GW (G0W0@r2SCAN) gives ScAlN2 (space group P3m1) (-0.75% uniaxial strain along [11-20]) a calculated band gap of 4.45 eV. HSE06 hybrid DFT gives LaRuCoAs2 (space group I-4m2) (on the lattice of SrRuCoAs2) a calculated band gap of 0.00 eV.